the formation of WO(CH₃O)(OH)Cl₂ from WO₂Cl₂ and CH₃OH via gas-phase addition was studied in ωB97X-D3(BJ), where its activation entropy ΔS‡ at 298 K and 1 bar for the singlet pathway from isolated reactants equals -165.6 J/(mol K) and its ZPE(TS) − ΣZPE(isolated reactants) for the singlet path equals -5.8 kJ mol⁻¹. H diffusion toward the bulk at the W(110) surface (θ_H = 15.8 nm⁻² (9 atoms/cell), least-bound adatom, IS: lowest on-surface minimum, FS: lowest subsurface minimum at depth ≤ 2.15 Å, rest of the adlayer still adsorbed) was studied in RPBE on rescaled rev-vdW-DF2 geometries (remark: not checked against measurements; the saddle leads to a state with another adatom moved), where its overall barrier height excluding zero-point energy equals 1.25 eV. polar orthorhombic (Pca21) ZrO2 with N on 3.12% of the anion sites and H on 3.12% of the anion sites (Zr₃₂O₆₀N₂H₂ supercell, cell shape and volume relaxed to zero stress) was studied in DFT (PBEsol), where its tr(ε^S)/3 (static, relative) equals 26.1, its long-axis (a) static dielectric constant, strain-clamped equals 22.6, its clamped static relative permittivity along b equals 27.4 and its static dielectric constant along the polar c axis at fixed strain equals 28.3. An O atom (bonded to 1 W at 1.96 Å and 2 Zr at 2.07 to 2.14 Å; 1.9 Å into the orthorhombic Hf0.5Zr0.5O2 from the electrode's outer plane that the polarization points away from) in a stack of orthorhombic Hf0.5Zr0.5O2 between W(001) electrodes was studied in DFT (r2SCAN) (remark: one small model of the interface), where its q_Bader(O) in the ground state equals -1.30 e and its change in the atom's electron count on creating its core hole, for bands within about 1 eV of the Fermi level equals -0.02. Within LAK, LaAuSb (P6₃/mmc) (after r2SCAN structural relaxation) (remark: without dispersion, so weakly bound layers or chains may lie too far apart; its Fermi surface is small, so slight doping could change this greatly) is found to have a G/A (ballistic) across (0001) of 0.0136 ×10¹⁵ S/m², a G/A (ballistic) across (10-10) of 0.0196 ×10¹⁵ S/m², a G/A (ballistic) across (11-20) of 0.0195 ×10¹⁵ S/m² and a G/A (ballistic) across (10-11) of 0.0194 ×10¹⁵ S/m². Within LAK + Boltzmann transport with a constant mean free path, LaRu₂Al₂B (P4/mmm) (after r2SCAN structural relaxation) (remark: not checked against measurements) is found to have a three-axis average of the transverse orbital MR at a field-mean free path product of 100 T nm of 1.5 %, a three-axis average of the transverse orbital MR at a field-mean free path product of 1000 T nm of 56 %, a longitudinal Lorentz-force magnetoresistance Δρ/ρ_0 (three-axis mean, B × mean free path = 100 T nm) of 0.47 % and a longitudinal Lorentz-force magnetoresistance Δρ/ρ_0 (three-axis mean, B × mean free path = 1000 T nm) of 13 %. Within DFT (LDA), a parallel bilayer of SnSe2 on ZrSe2 midway between AbC AbC and AbC BcA stacking (stacking listed bottom to top, anions in uppercase, layers strained to a common in-plane lattice constant) (remark: not checked against measurements) is found to have an energy difference ΔE from the AbC AbC configuration of 31.76 meV per unit cell, a vertical separation between the closest atomic planes of neighboring layers of 2.965 Å and an electrostatic potential step Δφ across the slab (vacuum above minus below) of -10.3 mV. Within harmonic transition-state theory on RPBE//rev-vdW-DF2, AlH(CH₃)I(ads) → AlHI(ads) + CH₃(ads) on Al₃Ti(110) with Al termination is found to have a log10 of the forward rate coefficient in s⁻¹ at 200 °C of 7.6, a log10 of the forward rate coefficient in s⁻¹ at 300 °C of 8.3, a log10 of the forward rate coefficient in s⁻¹ at 400 °C of 8.9, a log10 of the backward rate constant in site⁻¹ s⁻¹ at 300 °C and unit coverages of 11.0 and a log10 of the reactive uptake coefficient per gas-surface collision at T = 300 °C of 0.0. Within transition-state theory on optB88-vdW//r2SCAN+rVV10 (no better than guessing on published processes), the initial uptake of tricarbonyl(cycloheptatriene)molybdenum after the inhibitor bis(dimethylamino)dimethylsilane (100 Pa; a full layer wherever it stays) on bare Mo(110) vs. amorphous Si₃N₄ (4.3 nm⁻² NH₂, 4.3 nm⁻² NH) (under 10 Pa of precursor) (remark: r2SCAN+rVV10 missed its lab check on sticking probabilities; first steps on ideal surfaces, not a film's selectivity; one patch of a glass that a learned potential made; the slab has a lower form; this approach missed its lab check on selectivity; uptake on Mo(110) is rough) is found to have a log10 of the Mo(110)/Si₃N₄ uptake rate ratio at 150 °C of 2.4, a log10 of the Mo(110)/Si₃N₄ uptake rate ratio at 250 °C of 1.6 and a log10 of the Mo(110)/Si₃N₄ uptake rate ratio at 350 °C of 1.1. Within HSE06 ΔSCF on r2SCAN geometries, an interstitial Rh atom in α-aluminium oxide (charge -1, atom: Rh with 5 O at 2.00 to 2.56 Å and 4 Al at 2.17 to 2.59 Å, part of the defect) (remark: such values missed their lab check, which had only other elements) is found to have a Rh 3d binding energy minus that of rhodium substituting for aluminum in charge state 0 of -5.78 eV. Within ωB97M-V/SMD//B3LYP-D4, the aqueous cleavage of the Si-Ge bond of Si(GeH3)2(OH)-GeH3 (a cluster model of SiGe) by water (3 further explicit waters, in pure water, associative path) (remark: this method missed its lab check) is found to have an electronic energy of the pre-reaction complex with respect to the separated reactants of -37.6 kJ mol⁻¹, an electronic energy of TS1 (Si–O bond formation and H transfer) relative to the separated reactants of 35.0 kJ mol⁻¹, an electronic energy of the first intermediate (adduct) relative to the separated reactants of 35.3 kJ mol⁻¹, a TS2 electronic energy (H transfer, vs. free reactants) of 52.1 kJ mol⁻¹, an electronic energy of the second reaction intermediate (adduct) measured from the reactants at infinite separation of 42.4 kJ mol⁻¹ and an electronic energy of TS3 (Si–Ge bond cleavage and H transfer) relative to separated reactants of 53.2 kJ mol⁻¹. Within LC-ωPBE-D3(BJ)/SMD//B3LYP-D4, the aqueous cleavage of the Si-O bond of Si(CH2NH2)(OH)2-OSiH3 (a cluster model of a low-k film or a silane's monolayer) by F⁻ (3 added explicit waters, c(etchant) = 1 mol/L, along the associative path) (remark: this method missed its lab check) is found to have a complexation free energy at 25 °C (reactant complex minus separated reactants) of 0.0 kJ mol⁻¹, a relative Gibbs energy of TS1 (Si-F formation, 25 °C, separated reactants taken as zero) of 22.6 kJ mol⁻¹, a ΔG of the adduct intermediate with respect to the separate reactants at 25 °C of 18.4 kJ mol⁻¹, a ΔG‡(TS2) with respect to the separated reactants for Si–O bond scission at 25 °C of 48.8 kJ mol⁻¹ and a ΔG(separated reactants → product complex) at 25 °C of 17.6 kJ mol⁻¹. the reaction Ru(tmm)(CO)3(g) + SiH3CH3(g) → RuSi(s) + 5/3 CH3CCH(g) + 3 CO(g) + 8/3 H2(g) (tmm: trimethylenemethane) was studied in CCSD(T) with measured sublimation enthalpies and rev-vdW-DF2's formation energy of the solid, where its reaction enthalpy at 298 K equals 2.96 eV. A free-standing 0.74 nm diameter [010] nanowire of IrSi (Pnma) (10 atoms per repeat, as Ir5Si5, 300 K, current along the wire) was studied in PBEsol + non-self-consistent spin-orbit coupling on rescaled r2SCAN geometries (remark: not checked against measurements; functionals differ widely on its moments; its moments gain little, and may vanish with more k-points), where its ballistic conductance G_b equals 3.43 G₀, its G_ballistic/A equals 0.615 ×10¹⁵ S/m², its ballistic conductance per unit area relative to bulk equals 0.905 and its σ/σ_bulk (same constant τ) equals 0.538. Within r2SCAN + Landauer transport, the CsCl-type RhAl(110) / about 10 Å of melt-quenched TiN / CsCl-type RhAl(110) junction (mean of 3 small-cell samples, bottom→top, close-packed rows parallel) (remark: this method missed its lab check on sharp joins of pure metals; a learned potential made the glass) is found to have a specific resistance (resistance × area) of 11.1 fΩ m². H₃O⁺-mediated Ga–P bond hydrolysis in Ga(OH)₂(H₂O)–PH₂ (GaP cluster model) in aqueous solution (hydrolysis reaction, 2 additional explicit waters, etchant concentration 1 mol/L) was studied in ωB97M-V/C-PCM//B3LYP-D4 (remark: this method missed its lab check; the metal has fewer neighbors than in many solids, so may react far more easily than its film; the metal may hold too few waters; ωB97M-V's barriers on metals are below measured ones), where its ΔG‡ at 25 °C (maximum rise in G from the reactants or any prior minimum) equals 72.1 kJ mol⁻¹ and its log10 of the reaction rate per bond in 1/s from the Eyring equation at 25 °C with 1 M etchant equals 0.2.